Computed values

[HSE06+D3] RhTeBr (C2/m), ultrathin sheet, 3L: electron affinity = 4.21 eV
[r2SCAN meta-GGA] (11-20)-oriented LiBC surface (P6_3/mmc), d_slab = 4.1 Å: electron affinity = 3.47 eV
[HSE06 hybrid DFT] (100)-oriented Ga2BN3 surface (Imm2), d_slab = 4.4 Å: electron affinity = 3.74 eV
[r²SCAN+D4] (11-20)-oriented ordered InP0.75As0.25 surface (R3m), d_slab = 8.4 Å: electron affinity = 3.87 eV